First-principles data

r²SCAN+rVV10 predicts that Th5Bi3 (P63/mcm) has a plasma energy of 2.77 eV, a root mean square (RMS) electron velocity on the Fermi surface of 2.73 ×10⁵ m/s, a ρλ of 21.1 ×10⁻¹⁶ Ω m², a smallest principal plasma frequency of 2.14 eV, a maximum plasma frequency of 3.72 eV and a ρ × λ (best axis) of 13.8 ×10⁻¹⁶ Ω m².